First-principles data

Compound	Case	Method	Change in the cation's energy on relaxing from the neutral's geometry [eV]	Change in the anion's energy on relaxing from the neutral's geometry [eV]
gaseous Mg(OMe)	name: methoxomagnesium	ωB97M-V//ωB97X-D3(BJ)	-0.09	-0.07